{"compound": "α-cristobalite SiO2(101) surface with 4.9 single silanol groups/nm²", "system": "reaction O-H* + O-Ta(NMe2)4* → (O)2Ta(NMe2)3* + HNMe2 (later ligand exchange; following O-H* + Ta(NMe2)5 → O-Ta(NMe2)4* + HNMe2; the grafted Ta is bonded to one O of the surface), lateral cell size 1.63 nm²", "method": "rev-vdW-DF2//r²SCAN+rVV10", "remark": "r2SCAN+rVV10 missed its lab check on barriers", "energy barrier from an intermediate [eV]": 0.31, "back-reaction barrier from the surface-bound products [eV]": 0.99, "overall E_a (max. rise from any state to a later state, incl. desorption) [eV]": 0.49}